Calculations on a Ga atom (bonded to 4 O; 3.73 Å from the defect) at an O vacancy holding one H (charge -1; as H on metal; the missing O was bonded to 3 In and 1 Ga; nearest metals Ga at 2.0 Å, Ga at 2.2 Å, In at 2.3 Å, In at 2.3 Å and In at 2.9 Å) in am-InGaZnO₄ with LAK on r2SCAN geometries (remark: such values missed their lab check; a learned potential made the glass; metals trap two of the electrons, and in HSE06 such forms are almost never as stable as charge +1; includes a lasting rearrangement of the glass) yield a quadrupole coupling C_Q of ⁷¹Ga of 16.1 MHz.